First-principles data

We ran HSE06 hybrid DFT on Al-site Zr next to O-site F in sapphire (Al2O3) (charge -1, spin 1/2, about C1 symmetry, nucleus: O with 4 Al at 1.86 to 1.99 Å, 3.27 Å from the atom with the most spin) and found that its principal ¹⁷O hyperfine value (smallest in size) is -19.6 MHz, its principal ¹⁷O hyperfine value (middle in size) is -20.1 MHz, its principal ¹⁷O hyperfine value (largest in size) is -26.8 MHz and its core-polarization part of the isotropic ¹⁷O hyperfine coupling is 1.22 MHz.
We ran HSE06 on r2SCAN geometries on an In atom (with a share of the trapped electrons; neighbours O at 2.10, 2.20, 2.24 and 2.26 Å; nearest metal In at 2.75 Å; 2.78 Å from the defect) at an O vacancy holding one H (charge -1; as H on metal; the missing O was bonded to 4 In; nearest metals In at 2.0 Å, In at 2.4 Å, Zn at 2.6 Å, In at 2.8 Å and In at 2.8 Å) in amorphous 10:1:1 indium-gallium-zinc oxide (remark: such values missed their lab check, which had only other elements; a learned potential made the glass; it may ionize in a larger cell; metals trap two of the electrons, and in HSE06 such forms are almost never as stable as charge +1; includes a lasting rearrangement of the glass) and found that its quadrupole coupling C_Q of ¹¹⁵In is -284 MHz and its field-gradient asymmetry η is 0.18.
When SiCl2 adsorbed on Si(111), with one H on each top Si atom (coverage 0.87 per nm², intact) is calculated with ωB97M-V//r2SCAN+rVV10 (remark: not checked against measurements), the adsorption energy (negative if bound) is -0.29 eV.
When an Al atom (in C2H5Al; bonded to C, and to 3 Pd of the surface) of reacted AlEt3 (split into C2H5Al (on Pd) and 2 × C2H5 (on Pd)) on clean Pd(111) (surface coverage 0.95 nm⁻²) is calculated with r2SCAN+rVV10 (remark: other products may be lower), the bond length Al-C is 1.96 Å, the shortest bond length Al-Pd (to the surface) is 2.36 Å, the longest bond length Al-Pd (to the surface) is 2.41 Å and the height above the adsorbate-free surface's top heavy atom is 1.8 Å.
When a Zn atom (bonded to 4 O; 3.35 Å from the defect) at an O vacancy with one H 2.1 Å away (charge -1; as H on metal; the missing O was bonded to 1 Ga and 2 Zn; the metals nearest to the vacant site are Ga at 1.5 Å, Zn at 1.6 Å, Zn at 1.9 Å, Ga at 3.3 Å and Zn at 3.4 Å) in amorphous 1:1:4 indium-gallium-zinc oxide is calculated with HSE06 on r2SCAN geometries (remark: such values missed their lab check; a learned potential made the glass; it may ionize in a larger cell; metals trap two of the electrons, and in HSE06 such forms are almost never as stable as charge +1), the quadrupole coupling C_Q of ⁶⁷Zn is -16.5 MHz.
We ran LAK on r2SCAN geometries on an O atom (bonded to 3 Ga and 1 Zn; 3.33 Å from the defect) at interstitial H (charge +1; as a hydroxyl; nearest metals Ga at 2.3 Å, Zn at 2.4 Å, Zn at 2.8 Å, Ga at 3.0 Å and Ga at 3.3 Å) in amorphous Ga-Zn-O with Ga:Zn = 5:1 (remark: such values missed their lab check; a learned potential made the glass) and found that its quadrupole coupling C_Q of ¹⁷O is -1.90 MHz.
We ran r2SCAN with half a core hole on an O atom (neighbours Ga at 1.83 Å (which has 4 O), Ga at 2.01 Å (5 O), In at 2.24 Å (5 O); 3.27 Å from the defect) at an O vacancy (charge 0; the missing O was bonded to 2 In and 2 Ga; nearest metals In at 2.0 Å, In at 2.0 Å, Ga at 2.1 Å, Ga at 2.5 Å and Ga at 3.1 Å) in amorphous In-Ga-O with In:Ga = 1:5 (1 eV broadening applied, energy calibrant: measured ZnO peak) (remark: not checked against measurements; a learned potential made the glass) and found that its peak cross-section of the O K-edge absorption (1st of 2 peaks) is 1.37 Mb and its peak cross-section of the O K-edge absorption (2nd of 2 peaks) is 0.79 Mb.
When a Ga atom (with a share of the trapped electrons; neighbours O at 1.89, 1.90 and 1.93 Å; nearest metal Ga at 2.52 Å; 4.05 Å from the defect) at an O vacancy holding one H (charge -1; as H on metal; the missing O was bonded to 3 Ga; nearest metals Ga at 2.0 Å, Ga at 2.0 Å, Ga at 2.6 Å, Ga at 2.7 Å and Ga at 3.0 Å) in amorphous Ga2O3 is calculated with r2SCAN ΔSCF (remark: not checked against measurements; a learned potential made the glass; metals trap two of the electrons; without the cell's charged background, about 0.2 eV higher per unit of positive charge), the core-level Ga 2p binding-energy shift (relative to its element's mean in the defect-free film) is -0.71 eV.
When an O vacancy with 2 Al in place of 2 Hf beside it near the interface of amorphous HfO2 on amorphous InGaZnO4 (5.7 Å into the amorphous HfO2 from interface 1) is calculated with HSE06 hybrid DFT (remark: one site in one model; shallow levels aren't counted; the defect moves or rebonds away from this site; includes a wider rearrangement of the stack), the stable charge with the Fermi level at the VBM of amorphous InGaZnO4 is 4 e and the stable charge with the Fermi level at the CBM of amorphous InGaZnO4 is 0.00 e.
We ran rev-vdW-DF2 on the reaction Al(hfac)(CH3)2* → Al(CH3)2* + hfac* on Al/Cu-terminated η2-CuAl(001) (axes b < c < a) (hfac: hexafluoroacetylacetonate) (remark: this method missed its lab check; the path may rise further; a lower path, on which other bonds change too, may exist; only an estimate, as no saddle converged) and found that its activation barrier from the adsorbed reactant is 1.07 eV and its energy of the transition state relative to the gas-phase reactant is -1.71 eV.
When the aqueous cleavage of the Si-O bond of Si(OH)F2-OSiH3 (a cluster model of SiO2) by OH⁻ (1 further explicit water, etchant at 1 mol/L, associative path) is calculated with ωB97M-V/SMD//B3LYP-D4 (remark: this method missed its lab check; with so few waters the separated reactants lie too high, so the etchant seems too reactive), the electronic energy of the reactant complex relative to the separated reactants is -110.7 kJ/mol, the electronic energy of the first transition state relative to the separated reactants (Si-O forms and 2 H transfers) is -55.0 kJ/mol, the electronic energy of the intermediate relative to the separated reactants (adduct) is -150.1 kJ/mol, the electronic energy of the second transition state relative to the separated reactants (Si-O breaks and H transfer) is -84.6 kJ/mol and the electronic energy of the product complex relative to the separated reactants is -141.4 kJ/mol.
We ran RPBE on a Si dangling bond (backed by three C) near the interface of SiO2 on 4H-SiC(11-20) (0.8 Å into the 4H-SiC from interface 1, total charge 0, reaction: Si-H + H′2 → Si-H′ + HH′) (remark: one path at one site in one model; an end point may not be fully relaxed; the path dips below its end; the products have a lower arrangement; the same calculation in HSE06 missed its lab check) and found that its energy of the final state relative to the neutral passivated site alone and H2 in the gas is 0.48 eV.
When the decomposition of surface-bound HCOOH to surface-bound HCOO and H on Rh(111) with 9.9 coadsorbed F atoms per nm² (cell cross-section 1.01 nm^2) is calculated with r2SCAN+rVV10//rev-vdW-DF2 (remark: the same calculation in rev-vdW-DF2 missed its lab check on clean surfaces' barriers; the barrier may be too high, as the path starts above the reactants' lowest state; any barrier to entering the layer is left out; the slab's lower magnetic state isn't used), the energy of the transition state relative to the gas-phase reactant is -0.24 eV.
When a Si monovacancy in zircon (ZrSiO4) (q = 0, S = 1, approximate C1 symmetry) is calculated with PBEsol on HSE06 geometries (remark: a lower, rearranged state exists; the state is in doubt), the net spin on all the O atoms is 1.98 electrons, the net spin on all the Si atoms is 0.00 electrons and the net spin on all the Zr atoms is 0.02 electrons.
We ran r2SCAN+rVV10 on bare m-HfO2(-111) with adsorbed GeCl4 (coverage 0.76 per nm², reacted: split into GeCl3 (on Hf and O) and Cl (on Hf), 1 Ge-Cl bond opened) (remark: not checked against measurements; other products may be lower) and found that its reactive adsorption energy from the gas (negative if exothermic) is -2.54 eV.
We ran DFT (PBEsol) on the band of the symmetric C-H stretch of CH3 bonded to N (2 modes per cell) at the reacting site after the step SiMe3(NMe2) → SiMe3* + NMe2* on adsorbate-free GaN(10-10) (supercell cross-section 1.0 nm²) (remark: not checked against measurements; the product may have lower forms) and found that its infrared intensity (per cell, field normal to the surface) is 20 km/mol.
We ran r2SCAN+rVV10 on magnesium and tin co-doped zinc blende GaN, 12.5 at.% Mg and 12.5 at.% Sn on the cation sublattice (fully relaxed, single Ga36Mg6Sn6N48 SQS) and found that its mean Bader charge of Ga is 1.64 e, its mean Bader charge of Sn is 2.00 e, its mean Bader charge of Mg is 1.69 e and its mean Bader charge of N is -1.69 e.
When hydrogen interstitial in a-InGaZnO4 (168-atom model no. 5) is calculated with HSE06 + transition-state theory with r2SCAN prefactors (remark: a learned potential made the glass; the activation energy is too high, to judge by measurements), the log10 of the diffusivity's Arrhenius prefactor in cm²/s (charge +1, 100 to 400 °C) is -1.8.
When a Ga atom (bonded to 4 O; 3.90 Å from the defect) at an O vacancy (charge 0; the missing O was bonded to 1 In, 1 Ga and 1 Zn; nearest metals In at 1.8 Å, Ga at 2.0 Å, Zn at 2.2 Å, In at 3.3 Å and In at 3.5 Å) in amorphous In-Ga-Zn oxide (In:Ga:Zn = 2:3:1) is calculated with LAK on r2SCAN geometries (remark: such values missed their lab check; a learned potential made the glass; includes a lasting rearrangement of the glass), the quadrupole coupling C_Q of ⁷¹Ga is 19.9 MHz.
When the reaction SiH4* → SiH3* + H* on Ru/Si-terminated CsCl-type RuSi(110) precovered with 14.4 Si per nm² (cell cross-section 0.97 nm^2) is calculated with r2SCAN+rVV10//rev-vdW-DF2 (remark: the same calculation in rev-vdW-DF2 missed its lab check on clean surfaces' barriers; the surface itself rearranges; it binds differently on the clean surface), the energy of the transition state less that on the clean surface, both relative to the gas is 2.06 eV.
When B migration by the vacancy mechanism in rock-salt TaC (Fm-3m) (path: the lowest for long-range travel, on C's site, paired with a vacancy of C) is calculated with RPBE (remark: not checked against measurements), the migration barrier is 4.01 eV.
We ran rev-vdW-DF2//r2SCAN+rVV10 on the removal of one surface atom as CoO(g) on initially bare CoSi2(111), ending in a Si-Co-Si trilayer, after adsorbing 0.9 O per nm² (1.10 nm² cell) (remark: not checked against measurements; an upper bound) and found that its removal energy (at the easiest site found, with any ligands taken from the surface) is 7.16 eV.
We ran RPBE on diffusion of the Si vacancy along the (112)[1-10] symmetric tilt grain boundary in C11b WSi2 (remark: not checked against measurements) and found that its migration barrier (along [1-10]) is 1.23 eV, its migration barrier (along [11-1]) is 1.83 eV, its migration barrier in the easiest direction minus the bulk's is 0.61 eV and its migration barrier in the easiest direction minus the bulk's, plus the segregation energy is -0.55 eV.
We ran RPBE on r2SCAN geometries on one impact of a neutral 50 eV Ar atom on monolayer of MoS2 (incident at 55° from the normal, on a line that passes 1.18 Å from S at the top and 1.53 Å from S at the top, slab at 0 K, at the moment of the greatest force on the projectile) (remark: not checked against measurements; one trajectory, not a mean) and found that its potential energy (relative to the slab at rest and the projectile far away) is 11.49 eV.
When SiH3SiHSiH3 adsorbed on Ni/Si-terminated NiSi(111) precovered with 7.8 Ni per nm² (1.16 nm² cell) is calculated with rev-vdW-DF2 (remark: this method missed its lab check on clean surfaces; an adsorbed state may be short-lived), the formation energy (against SiH4(g) and H2(g)) is -3.40 eV and the change in adsorption energy from the clean surface (positive if weaker) is -2.23 eV.
We ran r2SCAN with semicore states on an O atom (bonded to 1 In, 1 Ga and 1 Zn at 1.82 to 2.19 Å) in amorphous 1:4:1 indium-gallium-zinc oxide (undefected host, quenched structure no. 6) (remark: such values missed their lab check; a learned potential made the glass) and found that its quadrupole coupling C_Q of ¹⁷O is 4.21 MHz.
We ran r2SCAN meta-GGA on an O atom (bonded to 2 Ga and 1 Zn; 2.55 Å from the defect) at an O vacancy with one H 2.5 Å away (charge -1; as H on metal; the missing O was bonded to 1 Ga and 3 Zn; the metals nearest to the vacant site are Ga at 1.6 Å, Zn at 1.6 Å, Zn at 1.7 Å, Zn at 2.5 Å and Ga at 3.2 Å) in amorphous Ga-Zn oxide (Ga:Zn = 1:5) (remark: not checked against measurements; a learned potential made the glass; metals trap two of the electrons, and in HSE06 such forms are almost never as stable as charge +1; without the cell's charged background, about 0.2 eV higher per unit of positive charge; with the core hole its sign may differ) and found that its initial-state O 1s binding-energy shift (relative to its element's mean in the defect-free film) is -0.48 eV and its initial-state O 1s binding-energy shift (relative to the same atom without the defect) is -0.61 eV.
We ran harmonic transition-state theory on r2SCAN+rVV10//rev-vdW-DF2 on adsorbed Si2H6 + adsorbed F → adsorbed SiH3SiH2 + adsorbed HF on Si-terminated Mo5Si3(110) (remark: the same calculation in rev-vdW-DF2 missed its lab check on barriers; an earlier saddle may be higher; a reactant or product has no intact minimum) and found that its log10 of the backward rate constant in s⁻¹ (300 °C, per site at unit coverages) is 7.7.
When Zr-site Si next to O-site N in monoclinic ZrO2 (charge +2, spin 1/2, on the O site with 3 Zr at a mean 2.09 Å, about C1 symmetry, nucleus: O with 3 Zr at 2.05 to 2.15 Å, 2.69 Å from the atom with the most spin) is calculated with r2SCAN on HSE06 geometries (remark: in a test radical the isotropic part was over 25% off the all-electron value), the isotropic ¹⁷O hyperfine coupling a is -3.71 MHz and the axial ¹⁷O hyperfine coupling b (A∥ = a + 2b) is -2.22 MHz.
When gaseous BHCl (name: chlorohydridoboron) is calculated with binary-encounter-Bethe (BEB) theory on Hartree-Fock orbitals with an ωB97M-V threshold (remark: this method missed its lab check), the peak total electron-impact ionization cross section is 5.52 Å².
When a single Ni adatom on bare TiC(100) is calculated with r2SCAN+rVV10, the distance to the nearest C atom (at its lowest site) is 2.00 Å, the height above the clean surface's outermost atom (at its lowest site) is 1.49 Å, the Bader charge (at its lowest site) is 0.20 e and the magnitude of its Hirshfeld spin moment (at its lowest site) is 0.46 μB.
We ran HSE06 ΔSCF on r2SCAN geometries on an O atom (neighbours Ga at 1.87 Å (which has 4 O), Ga at 1.90 Å (4 O), Ga at 1.91 Å (4 O); 2.51 Å from the defect) at an O vacancy (charge 0; the missing O was bonded to 2 Ga and 1 Zn; nearest metals Ga at 1.6 Å, Zn at 1.8 Å, Ga at 2.3 Å, Ga at 2.5 Å and Zn at 3.4 Å) in amorphous Ga-Zn oxide (Ga:Zn = 2:1) (remark: not checked against measurements; a learned potential made the glass) and found that its core-level O 1s binding-energy shift (relative to its element's mean in the defect-free film) is 0.87 eV.